First-principles data

| Crystal | Functional | Remark | E_c − E_F at the interface [eV] | E_F − E_v at the interface [eV] |
|---|---|---|---|---|
| Pm-3m SmRh(110) on Pbcn BiVO4(010) | r²SCAN+rVV10 with HSE06 band edges | this method failed a lab check: a barrier's change between two metals on one substrate; 4f levels left out | 0.529 | 3.02 |
| chalcopyrite silver gallium telluride (101) contacted by hexagonal tungsten carbide (11-20) | r²SCAN+rVV10 with HSE06 band edges | this method failed a lab check: a barrier's change between two metals on one substrate | 0.653 | 0.406 |
| ruthenium (0001)/1L antimonene | r²SCAN+rVV10 with HSE06 band edges | this method failed a lab check: a barrier's change between two contacts, against spectra | 0.895 | 0.575 |
| zinc telluride (110) contacted by strontium | r²SCAN with HSE06 band edges | this method failed a lab check: a barrier's change between two contacts on one III–V crystal; this method failed a lab check: a barrier's change between two nitrides or other such compounds on Si or Ge | 0.708 | 1.25 |